Computed values

CO adsorbed on Ge(111), with one Cl on each top Ge atom, coverage 0.80 per nm², intact by HSE06-D3//r2SCAN+rVV10 (remark: not checked against measurements) => adsorption energy (negative if bound) -0.10 eV
H₂O₂/wz-ZnO(101̄0) (clean), adsorbed without dissociation, 0.75/nm² by ωB97M-V//r2SCAN+rVV10 => adsorption energy (negative if bound) -1.49 eV